First-principles data

Crystal, Case, Theory, Remark, Result
atomic O adsorbed on Rh(111) precovered with 1.3 hfac per nm², "1.57 nm² cell, hfac: hexafluoroacetylacetonate", r2SCAN+rVV10//rev-vdW-DF2, the same calculation in rev-vdW-DF2 missed its lab check on clean surfaces; the slab's lower magnetic state isn't used, formation energy (against H2O(g) and H2(g)) 0.23 eV
cyclo[C(CH2CH3)CH2CH2CH2CH2] adsorbed on Co/Si-terminated CoSi2(110), -, r2SCAN+rVV10//rev-vdW-DF2, the same calculation in rev-vdW-DF2 missed its lab check, formation energy (against CH4(g) and H2(g)) 5.22 eV
Al(N(CH3)2)2 adsorbed on Al-terminated Ni2Al3(10-11), -, RPBE//rev-vdW-DF2, the same calculation in rev-vdW-DF2 missed its lab check, "formation energy (against Al(s), CH4(g), NH3(g) and H2(g)) 3.38 eV"
Al substituting for Si close to the interface of SiO2 with the polar 4H-SiC surfaces, "5.9 Å into the 4H-SiC from interface 1, the Si face, (0001), of 4H-SiC against SiO2, at a site bonded to 4 C, Fermi level at the VBM of 4H-SiC, against fcc Al and Si", r2SCAN meta-GGA, one site in one model; not checked against measurements, formation energy (charge 0) 1.75 eV; formation energy (charge -1) 2.04 eV